According to DLPNO-CCSD(T)/CBS//B3LYP-D4 plus ωB97M-V/SMD solvation, the formation of SiF₂(ONH₂)(SiH₃) and H₂ from SiHF₂(SiH₃) and NH₂OH in aqueous solution (undissociated species, c = 1 mol/L, pure H2O as implicit solvent only) (remark: checked against only a few measurements) has a ΔG_rxn at 25 °C of -79.8 kJ mol⁻¹.
At the DFT-r2SCAN level, a Ga atom (bonded to 5 O; to 4 O without the defect; 3.20 Å from the defect) at an O vacancy (charge +2; the missing O was bonded to 3 Ga; nearest metals Ga at 1.9 Å, Ga at 2.4 Å, Ga at 2.7 Å, Ga at 3.0 Å and Ga at 3.2 Å) in Ga₂O₃ in the amorphous state (remark: such values missed their lab check; a learned potential made the glass) shows a NQCC C_Q for Ga-71 of -16.0 MHz and an asymmetry parameter η of the electric field gradient tensor of 0.53.
At the DD-r2SCAN level, the Ge_Si–Pt_Si complex in diamond cubic Si (spin magnetic moments of 0 and 1 μB in charge states +2 and +1, respectively) (remark: the pair isn't bound at some charges; such values missed their lab check) shows a reorganisation energy λ for q = +2, starting at the q = +1 equilibrium geometry of 0.12 eV, a S (q = +2, from the q = +1 geometry) of 7.9, an accepting-mode phonon energy ħΩ for charge state +2, along the +2/+1 configuration coordinate of 15 meV, a reorganisation energy λ for q = +1, starting at the q = +2 equilibrium geometry of 0.10 eV, a S (q = +1, from the q = +2 geometry) of 6.4 and an accepting-mode phonon energy ħΩ for charge state +1, along the +2/+1 configuration coordinate of 15 meV.
At the rev-vdW-DF2//r2SCAN+rVV10 level, the reaction NH2(surface) + 1/2 F2(g) → F(surface) + 1/2 N2(g) + H2(g) on reconstructed α-cristobalite SiO₂(101) with NH₂, after replacing 2.5 NH₂ per nm² by F (periodic surface cell, 1.63 nm² in area) (remark: not checked against measurements; the surface is metastable, as it has a lower form) shows a ΔEr averaged over coverage from 0 to this value of -2.63 eV.
According to r2SCAN on r2SCAN+rVV10 geometries, one He atom in amorphous MgSiO3 (at one cell's bottleneck, in a ring of 3 Mg, 3 Si and 6 O atoms, centred 1.73 Å from the nearest atom of the undisturbed glass, closest contact He to Mg 1.93 Å) (remark: not checked against measurements; a learned potential made the glass) has an ETS − E_gas for permeation (TS: highest point of the easiest path through the glass, gas: free-gas reference state) of 1.17 eV and an ETS − E_min for diffusion (TS: highest point of the easiest path through the glass, min: lowest-energy site) of 1.15 eV.
At the transition-state theory on r2SCAN+rVV10 level, one He atom in In₂O₃ in the amorphous state (remark: not checked against measurements; a learned potential made the glass; uncertain by an order of magnitude or more; a real film may be far more permeable; in some cells a lower path may be missing) shows a log10 permeability in mol/(m s Pa) at 25 °C (dilute-gas limit, median of 5 cells) of -44.9, a log10 permeability in mol/(m s Pa) at 200 °C (dilute-gas limit, median of 5 cells) of -33.3 and a log10 permeability in mol/(m s Pa) at 400 °C (dilute-gas limit, median of 5 cells) of -27.5.
According to LAK on r2SCAN geometries, an O atom (bonded to 1 In and 3 Zn at 1.99 to 2.19 Å) in amorphous ternary oxide containing indium and zinc in a mole ratio of 1 to 5 (sample 3, generated by quenching, no defect introduced) (remark: such values missed their lab check; a learned potential made the glass) has a C_Q(¹⁷O) of -2.76 MHz.
According to PBEsol on HSE06 geometries, Pt_In in zinc-blende InP in F-43m, no. 216 (charge +1, spin 1, about Cs symmetry, nucleus: In with 4 P at 2.55 to 2.59 Å, 4.18 Å from the atom with the most spin, mean of 2 alike) (remark: the ground state is unsure) has a Voronoi spin population of the atom of 0.023 electrons.
At the RPBE level, Ar diffusion along the coincidence interface between Rh (111) and the Al-terminated (0001) face of α-Al₂O₃ (3:1 surface unit cells, twist angle 30°, in-plane strain in Al₂O₃ of -2.2% and -2.2%) (remark: the same calculation in r2SCAN missed its lab check; an idealized interface; the cell's two interfaces act on each other across the thin layer) shows an E_segr vs the solute in its ground-state site in bulk Rh (<0 = bound) of -2.71 eV.
At the CCSD(T)//ωB97X-D3(BJ) level, the gas-phase dissociative ionization e⁻ + ScCl2(OiPr) → ScCl2 + OiPr⁺ (rearranged) + 2 e⁻ (remark: not checked against measurements) shows a minimum energy thermochemically required for the reaction at 0 K of 11.29 eV.
At the r2SCAN+rVV10//rev-vdW-DF2 level, the dissociation of adsorbed H₂O₂ into adsorbed OOH and H on CH₂CHCHCH₂-precovered Mo(110) (1.8 CH₂CHCHCH₂ per nm²) (slab area 1.12 × 10⁻¹⁴ cm² per cell) (remark: the same calculation in rev-vdW-DF2 missed its lab check on clean surfaces' barriers; the layer has a lower arrangement that the search missed; only an estimate, as no saddle converged; a reactant or product has no intact minimum) shows an ETS relative to the gas-phase reactant of -0.58 eV.
At the binary-encounter-Bethe (BEB) theory on G0W0 levels//ωB97X-D3(BJ) level, gaseous BiOCl (name: chlorooxobismuth) (remark: not checked against measurements) shows an electron energy at which the ionization cross section peaks of 68 eV.
At the DD-RSH-CAM level, Cr_Si in zircon (ZrSiO₄) (remark: this method missed its lab check on levels) shows a ZPL energy for hole capture by the -1 charge state of 4.08 eV, a Franck-Condon shift dFC for capture of a hole by a center of charge -1 of 1.47 eV, an average phonon energy for hole capture in charge state -1 of 87 meV, a Huang–Rhys factor S (lower bound, hole capture, q = -1) of 16.8, a ΔEb (classical, nonradiative hole capture, q = -1) of 1.16 eV and an emission peak energy for radiative hole capture in charge state -1 of 2.61 eV.
According to HSE06+D3(BJ)//r2SCAN+rVV10, a cluster of 2 antimony atoms on an octahedrally coordinated (1T) PtSe₂ monolayer (not reacted with the substrate) (remark: the same calculation in r2SCAN+rVV10 missed its lab check) has a relative energy of the upright or heaped isomer with respect to the flat-lying isomer of 0.36 eV.
According to PBE0-D3(BJ)//ωB97X-D3(BJ), the reactant complex (RC) for the ligand-exchange reaction PtF₆ + BCl₃ → PtClF₅ + BCl₂F in the gas phase (triplet multiplicity) (remark: not checked against measurements; strong spin-orbit coupling is left out) has a 298 K enthalpy referenced to the isolated reactants of -94.3 kJ mol⁻¹.
At the DFT-HSE06 level, C on Si's site next to interstitial C in 4H-SiC in P63mc (4H polytype, charge +1, spin 1/2, on the quasi-cubic site of Si, about Cs symmetry, nucleus: C with 1 C at 1.47 Å and 3 Si at 1.92 to 2.04 Å, 2.41 Å from the atom with the most spin) shows a smallest-magnitude principal component of the carbon-13 HFC tensor of 29.7 MHz, an A(¹³C) principal value (second largest in magnitude) of 29.9 MHz, a largest-magnitude principal component of the carbon-13 HFC tensor of 37.5 MHz and a core polarisation term of the ¹³C isotropic HFCC of -1.59 MHz.
At the rev-vdW-DF2 level, an ordered monolayer of the carboxylic acid C12H25NO2 (R-COOH → RCOO* + H*, R = 11-aminoundecyl, H* on a surface anion) on bare AlN(10-10) (2.59 molecules per nm², 2 per cell) (remark: this kind of calculation missed its lab check; such changes were mostly too negative) shows a coating-induced vacuum level shift without band bending of -1.41 eV.
At the DFT-HSE06 level, an N vacancy near the pseudomorphic Al₀.₅Ga₀.₅N/GaN(0001) interface (N-polar (000-1) GaN/Al₀.₅Ga₀.₅N interface 2, 4.1 Å into the Al₀.₅Ga₀.₅N, site with 2 Al and 2 Ga bonds) (remark: one site in one model; this method missed its lab check) shows a thermodynamic charge transition level ε(+3/+1) referenced to the GaN valence band maximum of 0.37 eV, a distance below the GaN CBM of the Fermi level at which charge states +3 and +1 have equal formation energy of 2.84 eV, a thermodynamic charge transition level ε(+3/+1) referenced to the Al₀.₅Ga₀.₅N valence band maximum of 0.80 eV, a distance below the Al₀.₅Ga₀.₅N CBM of the Fermi level at which charge states +3 and +1 have equal formation energy of 3.35 eV, a thermodynamic charge transition level ε(+1/0) referenced to the GaN valence band maximum of 3.11 eV and a distance below the GaN CBM of the Fermi level at which charge states +1 and 0 have equal formation energy of 0.10 eV.
At the HSE06 on r2SCAN+rVV10 geometries level, polar o-Hf₀.₇₅Zr₀.₂₅O₂ with 6.25% of the cations replaced by Ti (zero stress, single Hf₂₃Zr₇Ti₂O₆₄ SQS, homogeneous polarization switching via Pbcm, O ions crossing the cation planes) (remark: not checked against measurements) shows a transition-state energy for polarization switching, relative to the initial polar state of 173.8 meV per formula unit.
According to DFT-r2SCAN, interstitial molecular O₂ in amorphous indium zinc oxide (In:Zn = 2:1) (mean over sites next to voids) (remark: a learned potential made the glass; not checked against measurements, and a related check on crystals missed) has a U_eff of 0.22 eV.
At the rev-vdW-DF2 level, CHCHCCCHCHCCH adsorbed on the Rh (100) facet (remark: this method missed its lab check) shows a formation energy relative to CH₄(g) and H₂(g) of 6.97 eV.
According to r2SCAN+rVV10, phosphorus substituted on a Si site at the CSL interface between C54-type TiSi₂(001) and bilayer graphene (most stable site, one solute atom per 0.59 nm², matched at 1:4 surface cells, rotated by 0.1°, graphene strained by -2.8% and -3.4%, with a the shortest axis and c the longest) (remark: an idealized interface, with no sites tried inside the graphene) has a shortest P–Si interatomic distance involving the solute of 2.30 Å, a shortest P–Ti interatomic distance involving the solute of 2.42 Å, a q_Bader of the P solute of -1.23 e and a volume of the Voronoi polyhedron around the P solute of 18.6 Å3.
At the PBEsol on r2SCAN geometries level, Ir impurity in NiSi in Pnma, no. 62 (chemical potentials bounded by the elemental phases or spontaneous vacancy formation, competing compounds not considered) (remark: not checked against measurements) shows an activation energy for interstitial diffusion at equilibrium under Ni-rich conditions, referenced to the most stable site of 3.84 eV and an activation energy for interstitial diffusion at equilibrium under Si-rich conditions, referenced to the most stable site of 5.02 eV.
According to DD-PBE0 on HSE06 geometries, the F_O–Ge_Al complex in sapphire (Al₂O₃) (charge +1, spin 1/2, about C1 symmetry, nucleus: O with 3 Al at 1.85 to 1.98 Å and 1 Ge at 2.13 Å, 2.13 Å from the atom with the most spin) (remark: this charge is never the stable one) has an isotropic part of the ¹⁷O hyperfine tensor of -73.2 MHz, an anisotropic part b of the ¹⁷O hyperfine interaction (A∥ = a_iso + 2b) of -14.6 MHz, a ¹⁷O quadrupole coupling constant of 2.49 MHz and a Voronoi spin population of the atom of 0.088 electrons.
At the harmonic transition-state theory on optB88-vdW//rev-vdW-DF2 level, the reaction Cu(hfac)(cod)* → Cu(cyclo[CCH2CH2CHCHCH2CH2CH])(hfac)* + H* on Al-terminated θ-CuAl2(001) precovered with 3.8 C2H5 per nm² (1.83 nm² cell, cod: 1,5-cyclooctadiene, hfac: hexafluoroacetylacetonate) (remark: the same calculation in rev-vdW-DF2 missed its lab check on clean surfaces' barriers; the layer rearranges into a higher form than its reference, and a lower one may exist; an adsorbed state may be short-lived; it may split as it lands; the barrier may be too high, as the path starts above the reactants' lowest state; the surface itself rearranges; may be too fast, as any rise to the separated fragments isn't counted) shows a log10(k1/s⁻¹), forward step, T = 200 °C of 0.3, a log10(k1/s⁻¹), forward step, T = 300 °C of 2.4 and a log10(k1/s⁻¹), forward step, T = 400 °C of 3.9.
According to DD-RSH-CAM, As on Zn's site in Zn2SnO4 in P4122 (on the 4a site with 6 O neighbours at a mean 2.13 Å) (remark: this charge state isn't settled) has a nearest-neighbour As–O distance, charge state +3 of 1.81 Å, a distance of the As atom from the lattice site, charge +3 of 0.09 Å, a nearest-neighbour As–O distance, charge state +1 of 1.82 Å and a distance of the As atom from the lattice site, charge +1 of 0.10 Å.
According to DFT-r2SCAN, V_O defect in the interface region of a-La₂O₃ on a-SiO₂ (d = 4.0 Å into a-La₂O₃ from interface 2, 4 La nearest neighbors, EF − EV(a-La₂O₃) = 0, O₂-molecule chemical potential) (remark: one site in one model; not converged with the cell's size; not checked against measurements) has a defect formation energy in charge state +1 of 3.49 eV.
According to DFT-r2SCAN, an O atom (neighbours Ga at 1.90 Å (which has 4 O), Zn at 2.03 Å (4 O), In at 2.08 Å (4 O), In at 2.41 Å (5 O); 2.58 Å from the defect) at an O vacancy (charge +2; the missing O was bonded to 4 In; nearest metals In at 2.0 Å, In at 2.3 Å, In at 2.3 Å, In at 2.4 Å and Ga at 3.8 Å) in a-InGaZnO (In:Ga:Zn = 2:3:1) (remark: such values missed their lab check; a learned potential made the glass; includes a lasting rearrangement of the glass) has a C_Q(¹⁷O) of -3.62 MHz and an asymmetry parameter η of the electric field gradient tensor of 0.57.
At the r2SCAN on r2SCAN+rVV10 geometries level, a Sn atom (bonded to 4 N, and to O of the surface) of intact adsorbed Sn(NMe2)4 on hydroxylated (-111) surface of monoclinic HfO₂ with 2.3 terminal and 2.3 bridging OH groups per nm² (coverage = 0.76/nm2) (remark: at best metastable, as a reacted form is lower) shows a Bader atomic charge q(Sn) in the electronic ground state of 2.19 e, a Bader charge on Sn in the core-hole state, including the charge of the hole of 2.37 e and a number of electrons gained by the adsorbate on core-hole formation from Bader analysis, which overestimates the charge transfer of 0.21.
At the harmonic transition-state theory on RPBE//rev-vdW-DF2 level, the surface reaction SiH₃Cl_ad → SiH₂Cl_ad + H_ad on Si-terminated NbSi₂(10-12) in the presence of 9.1 coadsorbed Cl per nm² (slab area 1.53 × 10⁻¹⁴ cm² per cell) (remark: the layer has a lower arrangement that the search missed; the surface itself rearranges; counts from the reactant's rearranged layer; the top may be too high, as its layer is in a higher form than the reactant's; the search may have missed a lower arrangement of the layer; may include a further rebuilding of the surface; the barrier may be far too high, as the top wasn't joined to the reactant; no saddle, as the path falls straight to the products) shows a log10 of the reactive sticking coefficient at 300 °C, neglecting site blocking by the layer of -14.8.
According to rev-vdW-DF2, a single rhodium atom substituted into the titanium lattice 4.5 Å beneath the (0001) face (remark: this method missed its lab check on pure metals; magnetic, but relaxed without spin) has a substitution energy of Rh for Ti relative to bulk Rh and bulk Ti of -1.09 eV.
According to transition-state theory on RPBE with r2SCAN+rVV10's prefactor, a single Ga adatom on W(100) (remark: the same calculation in r2SCAN+rVV10 missed its lab check on barriers; the prefactor is assumed, and may be tenfold off) has a kex per path, adatom ↔ surface atom (T = 25 °C) of 6e-18 s⁻¹, a kex per path, adatom ↔ surface atom (T = 100 °C) of 6.3e-12 s⁻¹, a kex per path, adatom ↔ surface atom (T = 250 °C) of 4.6e-05 s⁻¹ and a kex per path, adatom ↔ surface atom (T = 400 °C) of 0.29 s⁻¹.